Calculated properties

Task: estimate the rev-vdW-DF2 result for the band of the O-H stretch of hydrogen-bonded OH bonded to Si (the higher in wavenumber of 2 such; one mode per cell) at the reacting site after the step O-H* + O-Ru(C5H5)* → (O)2Ru* + CpH (earlier: RuCp2 binds at O-H and loses Cp as CpH) on a-SiO2 with 4.1 surface OH sites per nm² (1.5 nm² supercell) (remark: one small patch, and a learned potential made the glass; the product may have lower forms).
Answer: average length of the stretching bonds 0.980 Å